First-principles data

Calculations on YNbO<sub>4</sub> [I4<sub>1</sub>/amd, No. 141] with r2SCAN (remark: without LO-TO splitting) yield a highest Γ-point phonon frequency of 909 cm^-1. When YNbO4 (M fergusonite (monoclinic), C2/c) is measured, the highest zone-centre phonon is 815 cm⁻¹ (powder, Raman-active modes only, Raman spectroscopy).
Calculations on LaPdSi [P-6m2, No. 187] (+2.4% uniaxial strain along [1-100], other dimensions held) with PBEsol (remark: without LO-TO splitting) yield a highest Γ-point phonon frequency of 289 cm^-1.